DFT results

According to PBEsol+D3, CdZn5S5Se (P3m1) (remark: doubtful: it includes the strain energy of another functional's geometry) has an E_form of -0.82 eV atom⁻¹.
At the RPA@r2SCAN level, Al2RhNi (R3m, no. 160) shows an E_form of -0.26 eV atom⁻¹.
According to LDA, Ga2PbTe4 (Cccm, no. 66) has an E_form of -0.28 eV atom⁻¹.
According to rSCAN, Al3P2As (P3m1, no. 156) (remark: doubtful: it includes the strain energy of another functional's geometry) has an E_form of -0.73 eV atom⁻¹.
According to HSE06, TiCu2Zn (F-43m) has an E_form of -0.07 eV atom⁻¹.
At the r2SCAN+D4 level, CdInAsS (R3m) (remark: doubtful: it includes the strain energy of another functional's geometry) shows an E_form of -0.58 eV atom⁻¹.
At the LDA level, Ga4C2SSe (I-4) shows an E_form of -0.14 eV atom⁻¹.
At the PBEsol level, TiBaN2 (P4/nmm, no. 129) shows an E_form of -1.44 eV atom⁻¹.
According to r2SCAN, AlYLu2O6 (R-3, no. 148) has an E_form of -3.58 eV atom⁻¹.
According to BEEF-vdW, BaCaAsF (P4/nmm) has an E_form of -2.21 eV atom⁻¹.
According to MACE-MPA-0 (machine-learned potential), Ag4CuAu3Bi4 (I-42m) has an E_form of 0.04 eV atom⁻¹.
According to PBEsol, Al3Ir4Mo (P4/mmm, no. 123) has an E_form of -0.60 eV atom⁻¹.
At the SevenNet-0 (machine-learned potential) level, ZrCaGeO5 (C2/c, no. 15) shows an E_form of -2.75 eV atom⁻¹.
According to PBEsol, ordered PdAl0.5In1.5 (Pn-3m, no. 224) has an E_form of -0.41 eV atom⁻¹.
According to optB88-vdW, PtSnTiSe6 (P312, no. 149) has an E_form of -0.55 eV atom⁻¹.
At the r2SCAN+SOC level, TiWN (C2/m, no. 12) shows an E_form of -0.77 eV atom⁻¹.